First-principles data

formula; space group; system; method; remark; result
adatom of Au on free-standing monolayer MoS2 (2H) under 2% biaxial compression; -; -; r²SCAN+rVV10+SOC; such values missed their lab check; "donor level (1+/0) above E_v 0.26 eV; donor level (1+/0) below E_c 1.66 eV; ε(+1/0) − E_vac -5.77 eV; acceptor level (0/1-) above E_v 1.78 eV; acceptor level (0/1-) below E_c 0.14 eV; ε(0/-1) − E_vac -4.25 eV"
Ge-for-S substitution in a freestanding 2H-phase WS2 monolayer; -; -; HSE06; "a charge is only barely stable; such values missed their lab check"; "donor level (1+/0) above E_v 0.09 eV; donor level (1+/0) below E_c 2.27 eV; ε(+1/0) − E_vac -6.03 eV"
YAl3N4; Cm, no. 8; B incorporated on the Al sublattice, ordered alloy, Wyckoff position 2a, coordinated by 4 N at an average distance of 1.92 Å; DD-RSH-CAM; "the carriers may be the host's own; a charge may not be stable"; "transition level (4+/3+) above E_v 0.61 eV; transition level (4+/3+) below E_c 3.66 eV"
in-layer H interstitial defect in free-standing ML 2H-MoTe2; -; -; r²SCAN+rVV10; such values missed their lab check; "donor level (1+/0) above E_v 0.72 eV; donor level (1+/0) below E_c 0.46 eV; ε(+1/0) − E_vac -4.36 eV; acceptor level (0/1-) above E_v 1.30 eV; acceptor level (0/1-) below E_c -0.13 eV; ε(0/-1) − E_vac -3.77 eV"
β-Si3N4; P63/m; H on N's site, on the 2c site with 3 Si neighbours at a mean 1.73 Å; DD-RSH-CAM; "a charge may not be stable; the carriers may be the host's own"; "transition level (3-/4-) above E_v 6.81 eV; transition level (3-/4-) below E_c 0.08 eV"
zinc blende Ge0.5Si0.5; -; I incorporated on the Ge sublattice; r²SCAN with HSE06 band edges; -; "double donor level (2+/1+) above E_v 0.33 eV; double donor level (2+/1+) below E_c 0.76 eV"
monoclinic HfO2; -; N at an interstitial site adjacent to H at an interstitial site, most stable geometry for each charge state; DD-r²SCAN; not checked against measurements; "transition level (2+/0) above E_v 2.45 eV; dε(+2/0)/dP, referenced to the VBM -6 meV/GPa; shift per unit pressure of the (+2/0) trap depth measured from the conduction band edge, E_C − E_T 14 meV/GPa"
4H-SiC; P63mc; interstitial Fe, net spin 2 μB at charge 0 and 1 μB at charge -1; DD-r²SCAN; -; "acceptor level (0/1-) above E_v 2.80 eV; acceptor level (0/1-) below E_c 0.70 eV"